Simulation summary

CdMg₅O₆ [C2/m], neutral vacancy on the O sublattice (next to 2 Cd and 4 Mg), 24-atom host supercell, chemical potentials taken from the elemental phases | GGA-PBEsol | E_f: 4.57 eV
ordered In₀.₇₅Ga₀.₂₅Se₀.₇₅S₀.₂₅ [P3m1], neutral antisite S on the Se sublattice (site 3 of 3), 32-atom host supercell, chemical potentials taken from the elemental phases | r2SCAN+D3(BJ) | E_f: -0.23 eV
Ta3Ge5Si [C2], neutral Ge vacancy (next to 5 Ge and 5 Ta), 27-atom cell, from the pure elements | r2SCAN+D3(BJ) (remark: doubtful: it includes the strain energy of another functional's geometry) | E_f: 1.49 eV
IrO₂, neutral vacancy on the Ir sublattice in a sheet, 36-site supercell, μ_O at the O-rich limit | SevenNet-l3i5 (machine-learned potential) | E_f: -1.15 eV
cubic Laves phase Zn₂Mg, neutral vacancy on the Mg sublattice, 24-site supercell, μ_Mg at the Mg-rich limit | GGA-PBE | E_f: 0.95 eV
LiAlH4 [I41/a], neutral Al-on-Li antisite, 60-atom cell, from the pure elements | PET-OMat-S (machine-learned potential) | E_f: 2.91 eV
ordered In₀.₅Ga₀.₅Sb₀.₂₅As₀.₇₅ [R3m], neutral antisite As on the In sublattice (next to 3 As and 1 Sb), 32-atom host supercell, chemical potentials taken from the elemental phases | vdW-DF-cx (remark: doubtful: it includes the strain energy of another functional's geometry) | E_f: 1.48 eV
AuInO2 [R-3m], neutral O vacancy, 28-atom cell, from the pure elements | r²SCAN | E_f: 2.76 eV